Calculated properties

formula & symmetry & theory & formation energy [eV per atom] \\
\hline
NiAuSn$_4$ & P4/mmm & LDA & -0.17 \\
MgCdZnO$_3$ & Cm & r²SCAN & -1.87 \\